[RPBE] (0 1 -1)/(-4 5 -1) asymmetric tilt grain boundary with a 49.1° misorientation about [111] in fcc Rh (remark: not checked against measurements): GB energy = 1.38 J m⁻²
[a mean-field microkinetic model on optB88-vdW//rev-vdW-DF2 (worse than guessing on published processes)] thermal ALD of IrAl on Al/Ir-terminated IrAl(110) from Ir(Me-amd)(CO)2, then Al(C2H5)3, doses: 10 Pa for 2 s then 100 Pa for 10 s, with 5 s purges, Me-amd: N,N'-dimethylacetamidinate (remark: this model missed its lab check; growth from the precursor alone may be false; the precursor already loosens a ligand as it lands; the model has no sink for the precursor's carbon, so any that stays limits growth; unlimited, CVD-like growth from an endless supply of gas, off the film's composition, with solid C favoured): net Al growth per cycle at 200 °C = 0.014 atoms/nm², net Ir growth per cycle at 200 °C = 20 atoms/nm²